DFT results

| crystal | measured | functional | energy of formation [eV/atom] |
|---|---|---|---|
| monoclinic ZnWO4 | formation enthalpy = -294.6 kcal/mol (sanmartinite, 298 K) | rVV10 | -2.1 |